* Cd2GeAs4 (No. 62), Mn_As defect (4-fold site), site fraction 1/16: LDA (remark: doubtful: it includes the strain energy of another functional's geometry) substitutional energy 2.82 eV
* Ba2LaRuO6 (No. 148), Pb_Ru defect, site fraction 1/4: PBEsol (remark: not the ground state) substitutional energy 1.46 eV
* Ba8Sr6Ir (No. 148), K_Ba defect (12-fold site), site fraction 1/16: HSE06 substitutional energy 0.21 eV
* Ba3In2O6 (No. 139), Lu_Ba defect (8-fold site), site fraction 1/9: PBEsol+D3 (remark: doubtful: it includes the strain energy of another functional's geometry) substitutional energy -1.15 eV
* SrLuCuSe3 (No. 63), Te_Se defect (5-fold site), site fraction 1/18: AM05 (remark: doubtful: it includes the strain energy of another functional's geometry) substitutional energy 0.91 eV
* germanium disulfide (GeS2) (No. 137), Ru_Ge defect, site fraction 1/8: SevenNet-0+D3(BJ) (machine-learned potential) substitutional energy 0.93 eV
* wurtz-kesterite Li2ZnGeSe4, Br_Se defect (site 3 of 4), site fraction 1/16: PET-OMat-S (machine-learned potential) substitutional energy 0.06 eV
* FeBi2 (No. 140), Cd_Bi defect, site fraction 1/16: SevenNet-0 (machine-learned potential) substitutional energy -0.21 eV
* MgZnSn (No. 36), Li_Zn defect, site fraction 1/8: PET-MAD-S 1.6 (machine-learned potential) substitutional energy -0.45 eV
* magnesium aluminate spinel (No. 227), Ti_Al defect, site fraction 1/16: r2SCAN (remark: doubtful) substitutional energy 1.23 eV
* plattnerite (lead dioxide), Sn_Pb defect, site fraction 1/8: LDA (remark: doubtful: it includes the strain energy of another functional's geometry) substitutional energy -2.50 eV
* Mg2Sc3Ni3 (P63/mcm), Co substituting for Ni, 1 in 12: r2SCAN substitutional energy 0.79 eV
* Ag2Cr2SiS6 (No. 12), I_S defect (3-fold site), site fraction 1/18: PET-OMat-S (machine-learned potential) (remark: not the ground state) substitutional energy 0.46 eV
* pentavanadium octasulfide (V5S8) (No. 12), Rh_S defect (site 1 of 3), site fraction 1/16: r2SCAN (remark: doubtful) substitutional energy 2.49 eV
* Al2MoO6 (No. 136), Ta_Mo defect, site fraction 1/4: WC (remark: doubtful: it includes the strain energy of another functional's geometry) substitutional energy -1.75 eV
* reidite (zirconium silicate) (No. 88), C_O defect, site fraction 1/16: MACE-MPA-0 (machine-learned potential) substitutional energy 7.60 eV
* Pt9CuSn2 (No. 123), Zn_Pt defect (site 4 of 4), site fraction 1/18: HSE06 substitutional energy -1.16 eV
* V5B2Ge (No. 69), Zn_Ge defect, site fraction 1/4: HSE06 substitutional energy 2.75 eV
* Y2Ni3ZnGe4 (No. 115), Al_Zn defect, site fraction 1/4: r2SCAN+SOC (remark: doubtful: it includes the strain energy of another functional's geometry) substitutional energy -0.27 eV
* Sr2CuO3 (Immm), Ga substituting for Cu, 1 in 5: PBEsol substitutional energy -1.13 eV
* Y4As3Te (P63/mmc), Se substituting for Te, 1 in 6: BEEF-vdW (remark: doubtful: it includes the strain energy of another functional's geometry) substitutional energy -0.64 eV
* CoNb3S6 (No. 182), Sb_Nb defect (site 1 of 2), site fraction 1/12: PET-OMat-S (machine-learned potential) substitutional energy 4.67 eV
* wurtzite-stannite Cu2HgSiS4, Sn_S defect (site 1 of 3), site fraction 1/16: PET-OMat-S (machine-learned potential) substitutional energy 2.05 eV
* HfSn3S2Se6 (No. 6), I_S defect (next to 1 Hf and 2 Sn), site fraction 1/4: SevenNet-l3i5+D3(BJ) (machine-learned potential) substitutional energy -0.07 eV